DFT results

Calculations on Sr on Hf's site next to interstitial Li in monoclinic HfO2 (P21/c) (charge 0, spin 1/2, about C1 symmetry, nucleus: Hf with 7 O at 1.96 to 2.26 Å, 2.26 Å from the atom with the most spin) with r2SCAN on HSE06 geometries (remark: this charge is never the stable one) yield a site spin magnetisation (Voronoi-cell integration) of -0.011 electrons.
Calculations on the Mg–Hf complex (Mg_Si–Hf_Si) in alpha-quartz SiO2 (P3221) (most favourable atomic arrangement for each defect charge) with DFT-HSE06 (remark: the pair may not be bound; not checked against measurements) yield a (-/2-) defect level above the top of the valence band of 3.55 eV.